{"compound": "gas-phase dissociative ionization e⁻ + NiCl2(cod) → NiCl2⁺ + cod + 2 e⁻", "system": "cod: 1,5-cyclooctadiene", "method": "r2SCAN-D4//ωB97X-D3(BJ)", "remark": "not checked against measurements; a ground state's spin is unsure", "thermochemical threshold E_th(0 K) [eV]": 12.68}